Simulation summary

Q: What does PBE0-D3(BJ) give for the gas-phase reaction Ru(acac)2(CO)2 → Ru(acac)(CO)2 + acac (acac: acetylacetonato)?
A: The smallest Ru-O interatomic distance to the leaving ligand in the reactant is 2.045 Å, the longest Ru-O bond length to the leaving ligand in the reactant is 2.058 Å, the cumulative Wiberg-Mayer bond order of the leaving ligand to the remaining fragment is 0.73, the total Bader charge of the departing ligand in the reactant complex is -0.59 e and the unrelaxed electronic dissociation energy is 468 kJ mol⁻¹.